When a (112̄0)-oriented surface of Ga₂AlBAs₄ (R3m, no. 160) (slab thickness = 9.6 Å) is calculated with r²SCAN+D4, the γ_surf is 0.72 J/m².
We ran TM on a (001)-oriented surface of MoPd₁₂ (Im3̄, no. 204) (slab thickness = 11.0 Å) (remark: doubtful: it includes the strain energy of another functional's geometry) and found that its γ_surf is 2.20 J/m².
We ran PET-OMat-S (machine-learned potential) on a (112̄0)-oriented surface of Hf₃Ti₂In₃ (P6₃/mcm, no. 193) (slab thickness = 8.2 Å) and found that its γ_surf is 1.53 J/m².
When a (010)-oriented surface of Sn₂Si₅C (Cm, no. 8) (slab thickness = 9.6 Å) is calculated with r²SCAN+SOC (remark: doubtful: it includes the strain energy of another functional's geometry), the γ_surf is 1.23 J/m².
When a (110)-oriented surface of Y₃PdZn₂ (P4/mmm, no. 123) (slab thickness = 7.5 Å) is calculated with DFT-HSE06 (remark: doubtful: it includes the strain energy of another functional's geometry), the γ_surf is 1.17 J/m².
When a (010)-oriented surface of TaNbMoP₃ (Cm, no. 8) (slab thickness = 4.9 Å) is calculated with r²SCAN+SOC (remark: doubtful: it includes the strain energy of another functional's geometry), the γ_surf is 2.28 J/m².
When a (100)-oriented surface of Zr₂ZnIn (I4/mmm, no. 139) (slab thickness = 6.5 Å) is calculated with DFT-PBEsol, the γ_surf is 1.58 J/m².
When a (100)-oriented surface of NbSiC₂ (Pmn2₁, no. 31) (slab thickness = 9.5 Å) is calculated with PET-OMat-S (machine-learned potential), the γ_surf is 1.88 J/m².
When a (110)-oriented surface of Y₅RuIr₄ (P4/mmm, no. 123) (slab thickness = 7.2 Å) is calculated with DFT-r2SCAN, the γ_surf is 1.61 J/m².
We ran PET-OMat-S (machine-learned potential) on a (001)-oriented surface of LaNiGe₂ (Cmcm, no. 63) (slab thickness = 4.2 Å) and found that its γ_surf is 1.04 J/m².
We ran DFT-r2SCAN on the (10-11) surface of Cr2Rh2C (R-3m) (4.7 Å film) (remark: doubtful) and found that its γ_surf is 2.15 J/m².
We ran SCAN+rVV10 on the (010) surface of In2GaP2As (Cm) (6.1 Å film) (remark: doubtful: it includes the strain energy of another functional's geometry) and found that its γ_surf is 0.82 J/m².
We ran MACE-MPA-0 (machine-learned potential) on the (0001) surface of Rh2Pd (P-3m1) (6.6 Å film) and found that its γ_surf is 1.97 J/m².
When the (001) surface of MnCoPt2Ni2 (P2/m) (12.7 Å film) is calculated with DFT-r2SCAN, the γ_surf is 1.37 J/m².
When a (110)-oriented surface of chalcopyrite In₀.₅Ga₀.₅Sb (slab thickness = 8.9 Å) is calculated with PET-MAD-S 1.6+D3(BJ) (machine-learned potential), the γ_surf is 0.62 J/m².
We ran DFT-HSE06 on the (001) surface of LiScSi2O6 (C2/c) (7.5 Å film) and found that its γ_surf is 1.44 J/m².